Li3Ni2SbO6 (C2/m)
functional: r²SCAN+U
ρ_calc: 5.26 g/cc
energy relative to competing phases: -28 meV atom⁻¹

LiNi2H3 (Immm)
functional: r²SCAN
net spin moment: 0.00 μB per atom

BeB4 (beryllium tetraboride) (Pnnm), spin-unpolarized
functional: PBE
ρ_calc: 2.50 g/cc
cohesive energy: 5.62 eV per atom
DOS at EF: 0.13 per eV per atom
experiment: BeB4 (tetragonal): density = 2.57 g/cm³ (300 K, pycnometric)

Rb2KYF6 (R3)
functional: HSE06
theoretical minimum direct band gap: 8.38 eV

HfN2 (hafnium dinitride) (P63/mmc), start: r²SCAN
functional: GW (G0W0 from r²SCAN)
theoretical band gap Eg: 2.51 eV

Nb2N3 (Pnma)
functional: the RPA on formation and cohesion (on PBEsol's orbitals)
random-phase-approximation (RPA) formation energy: -0.95 eV per atom

Ba2FeSbO6 (P3m1)
functional: r²SCAN
maximum local magnetic moment: 3.85 μ_B
magnetization: 0.00 T
min(E_non-FM) − EFM: -34 meV per magnetic atom

YFeCo (Imma)
functional: r²SCAN
maximum local magnetic moment: 2.71 μ_B
modulus of the electron spin polarization P(EF): 40 %